First-principles data

Within r²SCAN, the (10-11) surface of hexagonal ZrO (P-62m) (ending in O over Zr) is found to have a surface energy of 1.68 J/m2.
The (01-12) surface of Sr4PtO6 (R-3c) (ending in half a plane of Sr over O) was studied in r²SCAN, where its surface energy equals 1.30 J/m2.
Within r²SCAN, the (210) face of Al₃Ru₄B₂ (No. 123) (terminated by half a layer of Ru₂Al over B) is found to have a surface energy of 2.56 J/m2.
The (311̄) face of Mo₂Ti₂C₃ (No. 12) (terminated by Mo2Ti2C3 over Mo2Ti2C3) was studied in r²SCAN, where its surface energy equals 1.99 J/m2.
The (001) face of GaZnCo₂ (No. 139) (terminated by half a layer of Co over ZnGa) was studied in r²SCAN, where its surface energy equals 2.20 J/m2.
Within r²SCAN, the (001) face of ordered W₀.₇₅Mo₀.₂₅ (No. 10) (terminated by half a layer of Mo over W) is found to have a surface energy of 3.66 J/m2.
Within r²SCAN, the (201̄) face of In₄Ag₂La₃ (No. 12) (terminated by half a layer of La over Ag) is found to have a surface energy of 0.97 J/m2.
The (010) face of Sn₂AuLa₂ (No. 12) (terminated by Sn2AuLa2 over Sn2AuLa2) was studied in r²SCAN, where its surface energy equals 1.09 J/m2.
Within r2SCAN+rVV10, the (100) face of KN₃H₈ (No. 20) (terminated by half a layer of K over 2 H) is found to have a surface energy of 0.29 J/m2.
The (10-11) surface of Mn3Ir (P63/mmc) (ending in 2 Mn over MnIr) was studied in r²SCAN, where its surface energy equals 2.14 J/m2.
The (112̄0) face of ZnBaSiO₄ (No. 173) (terminated by half a layer of Ba over O) was studied in r²SCAN, where its surface energy equals 1.01 J/m2.
Within r2SCAN+rVV10, the (11-1) surface of C8H8Br2CoN2S2 (C2/c) (ending in H over H and C) is found to have a surface energy of 0.12 J/m2.